CdMgTe<sub>6</sub>Zn<sub>4</sub> (space group P3m1)
functional: DFT (LDA)
average electron effective mass: 0.09 m0

ClH<sub>2</sub>Lu (space group R-3m), on the lattice of LuH2Br
functional: r2SCAN+D3(BJ)
remark: without LO-TO splitting
highest optical phonon frequency at Γ: 1314 cm⁻¹

As<sub>2</sub>Ga<sub>4</sub>InP<sub>3</sub> (space group I-4m2)
functional: DFT-PBEsol
incompressibility: 75 GPa

InNTi<sub>3</sub> (space group Pm-3m)
functional: DFT-PBEsol
volume: 14.3 Å3/atom

MnNiTaTi (space group F-43m), +1% biaxial strain in the (001) plane
functional: PET-MAD-S 1.6 (machine-learned potential)
lowest zone-center optical phonon frequency (negative if imaginary): 82.83 cm⁻¹

FMgO<sub>2</sub>Sb (space group P2<sub>1</sub>/m), +1% uniaxial strain along [001]
functional: r2SCAN+rVV10
energy difference ΔE with respect to the unstrained lattice: 0.359 meV per atom
uniaxial stress (tension positive): 0.889 GPa

MgCuF4 (space group P21/c)
functional: DFT-HSE06
remark: without LO-TO splitting
highest optical phonon frequency at Γ: 544 cm⁻¹

Ag<sub>3</sub>Ga (space group Pm-3m), +0.8% biaxial strain in the (111) plane
functional: DFT-r2SCAN
remark: without LO-TO splitting
highest optical phonon frequency at Γ: 158 cm⁻¹

Ge<sub>3</sub>Si (space group R-3m)
functional: DFT-PBEsol
remark: without LO-TO splitting
highest optical phonon frequency at Γ: 461 cm⁻¹

O<sub>5</sub>Ta<sub>2</sub> (space group Cmmm)
functional: PBEsol+D3(BJ)-ATM
average high-frequency dielectric constant: 5.398
static refractive index n(0) averaged over directions: 2.323
observed: O5Ta2 (phase not stated): electronic permittivity = 4.84 (from refractive index squared), refractive index = 2.28 (at 400 nm)

BGa<sub>2</sub>In<sub>2</sub>N<sub>5</sub> (space group Imm2)
functional: DFT-r2SCAN
enthalpy of formation: -0.22 eV/atom

Cu<sub>2</sub>Lu (space group Fd-3m), on the lattice of LuIr2
functional: DFT-PBEsol
DOS within ~0.2 eV of E<sub>F</sub>: 0.728 states/eV per atom
polarization-averaged intraband plasma energy: 5.282 eV
(ρλ)_avg over directions: 8.692 10⁻¹⁶ Ω m²